Calculated properties

Task: estimate the GGA-PBE result for Fe3Pt3PdNi5 intermetallic (Pm) (+1.5% [100] uniaxial strain).
Answer: theoretical band-gap energy 0.0 eV

Q: What does SCAN give for HfZrTiSe6 (hafnium zirconium titanium selenide) (P3m1) (remark: doubtful)?
A: The density of states N(E) averaged over approximately E_F ± 0.2 eV is 0.387 states/eV per atom.